DFT results

Compound & Case & Functional & Remark & Result \\
\hline
amorphous 10:1:1 indium-gallium-zinc oxide & In atom (bonded to 5 O; 3.58 Å from the defect) at interstitial H (charge -1; as a hydroxyl; nearest metals In at 2.6 Å, Ga at 2.6 Å, Ga at 2.8 Å, In at 2.8 Å and In at 3.1 Å) & LAK on r2SCAN geometries & such values missed their lab check, which had only other elements; a learned potential made the glass; it may ionize in a larger cell; metals trap two of the electrons, and in HSE06 such forms are almost never as stable as charge +1; includes a lasting rearrangement of the glass & quadrupole coupling C_Q of ¹¹⁵In 223 MHz \\
InGaZnO$_4$ quenched into the amorphous state at 270 K ps⁻¹ & In atom (bonded to 5 O; 3.48 Å from the defect) at an O vacancy holding one H (charge +1; as H on metal; the missing O was bonded to 2 In and 2 Zn; nearest metals Zn at 2.0 Å, Zn at 2.0 Å, In at 2.1 Å, Zn at 3.2 Å and Ga at 3.3 Å) & DFT-r2SCAN & such values missed their lab check, which had only other elements; a learned potential made the glass; includes a lasting rearrangement of the glass & quadrupole coupling C_Q of ¹¹⁵In -193 MHz; field-gradient asymmetry η 0.67 \\
amorphous 1:3:2 indium-gallium-zinc oxide & In atom (bonded to 5 O at 2.08 to 2.16 Å), quenched structure 7, no defects & LAK on r2SCAN geometries & such values missed their lab check, which had only other elements; a learned potential made the glass & quadrupole coupling C_Q of ¹¹⁵In 256 MHz \\
amorphous InGaO_x (In/Ga = 3/1) & In atom (bonded to 5 O; to 6 O without the defect; 2.22 Å from the defect) at an O vacancy (charge +2; the missing O was bonded to 4 In; nearest metals In at 2.0 Å, In at 2.2 Å, In at 2.3 Å, In at 3.0 Å and Ga at 3.2 Å) & DFT-r2SCAN & such values missed their lab check, which had only other elements; a learned potential made the glass & quadrupole coupling C_Q of ¹¹⁵In -138 MHz; field-gradient asymmetry η 0.71 \\
amorphous 4:2:3 indium-gallium-zinc oxide & In atom (neighbours O at 2.06, 2.12, 2.14, 2.14 and 2.17 Å; nearest metal Ga at 2.87 Å; 2.61 Å from the defect) at interstitial H (charge +1; as a hydroxyl; nearest metals Zn at 2.5 Å, In at 2.6 Å, In at 2.9 Å, In at 3.1 Å and Ga at 3.2 Å) & DFT-r2SCAN & such values missed their lab check, which had only other elements; a learned potential made the glass & quadrupole coupling C_Q of ¹¹⁵In 273 MHz; field-gradient asymmetry η 0.54 \\
amorphous 1:1:4 indium-gallium-zinc oxide & In atom (bonded to 5 O; 2.80 Å from the defect) at interstitial H (charge -1; as a hydroxyl; nearest metals Zn at 2.5 Å, Zn at 2.6 Å, In at 2.7 Å, In at 2.8 Å and Zn at 2.9 Å) & LAK on r2SCAN geometries & such values missed their lab check, which had only other elements; a learned potential made the glass; it may ionize in a larger cell; metals trap two of the electrons, and in HSE06 such forms are almost never as stable as charge +1; the sign means little, as η is near 1 & quadrupole coupling C_Q of ¹¹⁵In -129 MHz \\
amorphous 3:1:1 indium-gallium-zinc oxide & In atom (bonded to 5 O; to 6 O without the defect; 2.99 Å from the defect) at interstitial H (charge -1; as a hydroxyl; nearest metals Ga at 2.3 Å, In at 2.5 Å, In at 2.5 Å, In at 2.8 Å and Ga at 2.9 Å) & DFT-r2SCAN & such values missed their lab check, which had only other elements; a learned potential made the glass; it may ionize in a larger cell; metals trap two of the electrons, and in HSE06 such forms are almost never as stable as charge +1; includes a lasting rearrangement of the glass & quadrupole coupling C_Q of ¹¹⁵In 298 MHz; field-gradient asymmetry η 0.27 \\
amorphous 3:1:2 indium-gallium-zinc oxide & In atom (bonded to 5 O; 3.74 Å from the defect) at an O vacancy holding two H (charge +2; as one H on metal and a hydroxyl; the missing O was bonded to 2 In and 1 Ga; nearest metals In at 2.1 Å, In at 2.4 Å, Ga at 2.4 Å, Ga at 3.2 Å and Zn at 3.5 Å) & LAK on r2SCAN geometries & such values missed their lab check, which had only other elements; a learned potential made the glass & quadrupole coupling C_Q of ¹¹⁵In -360 MHz \\